First-principles data

Mg<sub>4</sub>LaGa<sub>3</sub> (No. 123)
functional: MS1
atomic volume: 22.8 A^3/atom

CdMgS<sub>2</sub> (No. 122), constrained to the PbMgS<sub>2</sub> lattice
functional: WC
electron effective mass: 0.18 m_e